Calculated properties

[r²SCAN+rVV10] YScAsTe in R3m: DOS(E_F) (with SOC) = 0.53 per eV per atom
[r²SCAN] Mn7SnN2 in P4/mmm: DOS(E_F) (with SOC) = 0.50 per eV per atom
[r²SCAN] Ti3TaMn in C2/m: DOS(E_F) (with SOC) = 0.98 per eV per atom, cohesive energy E_c including the spin-orbit interaction = 4.95 eV per atom
[r²SCAN] CaIr4Sn6 in I-42m: DOS(E_F) (with SOC) = 0.18 per eV per atom
[r²SCAN] Ca6Au2Sn7 in C2/m: DOS(E_F) (with SOC) = 0.27 per eV per atom
[r²SCAN] Li2PaTi2S6 in C2/m: DOS(E_F) (with SOC) = 0.20 per eV per atom
[r²SCAN] Ca3Au7Si2 in P2/m: DOS(E_F) (with SOC) = 0.32 per eV per atom
[r²SCAN] Sr2Mg4AgAu3 in P-4m2: DOS(E_F) (with SOC) = 0.46 per eV per atom
[r²SCAN] Y2ZrIr2 in Immm: DOS(E_F) (with SOC) = 0.82 per eV per atom, cohesive energy E_c including the spin-orbit interaction = 6.12 eV per atom
[r²SCAN] CaSn in Cmcm: DOS(E_F) (with SOC) = 0.39 per eV per atom
[r²SCAN] Ca4IrBi in C2/c: DOS(E_F) (with SOC) = 0.43 per eV per atom
[r²SCAN] Li5IrO5 in C2/m: DOS(E_F) (with SOC) = 0.11 per eV per atom, cohesive energy E_c including the spin-orbit interaction = 4.32 eV per atom
[r²SCAN] Sc2CoAgSn2 in P3m1: DOS(E_F) (with SOC) = 0.49 per eV per atom
[r²SCAN] YPdAuSn in F-43m: DOS(E_F) (with SOC) = 0.35 per eV per atom
[r²SCAN] Sc2Au7Zn12 in P-3: DOS(E_F) (with SOC) = 0.34 per eV per atom
[r²SCAN] Hf2WMn3 in R-3m: DOS(E_F) (with SOC) = 0.43 per eV per atom, cohesive energy E_c including the spin-orbit interaction = 5.01 eV per atom
[r²SCAN] Hf2CrRh in P4/mmm: DOS(E_F) (with SOC) = 0.49 per eV per atom, cohesive energy E_c including the spin-orbit interaction = 5.64 eV per atom
[r²SCAN] La5Pb3As in P6_3/mcm: DOS(E_F) (with SOC) = 0.18 per eV per atom
[r²SCAN] SrNiPt2Ga4 in R-3m: DOS(E_F) (with SOC) = 0.32 per eV per atom
[r²SCAN] AcRhRuO6 in P312: DOS(E_F) (with SOC) = 0.15 per eV per atom
[r²SCAN] Zr2Ta4Al3C3 in C2/c: DOS(E_F) (with SOC) = 0.34 per eV per atom, cohesive energy E_c including the spin-orbit interaction = 6.94 eV per atom
[r²SCAN] Zr3PtCu2Al3 in P-62m: DOS(E_F) (with SOC) = 0.42 per eV per atom, cohesive energy E_c including the spin-orbit interaction = 5.21 eV per atom
[r²SCAN+rVV10] KSc5Po8 in C2/m: DOS(E_F) (with SOC) = 0.14 per eV per atom
[r²SCAN] CaMg2Au3 in P4/mmm: DOS(E_F) (with SOC) = 0.36 per eV per atom